Calculated properties

Crystal & Space group & System & Method & Result \\
\hline
zirconium tetrachloride & P2/c, No. 13 & P = 1.5 GPa & PBE+D2 & electron band mass 2.21 m_0 \\
Hf3Si3N8 & R3 & - & PET-MAD-S 1.6 (machine-learned potential) & lowest Γ-point phonon frequency excluding acoustic modes (imaginary reported as negative) 75.72 cm^-1 \\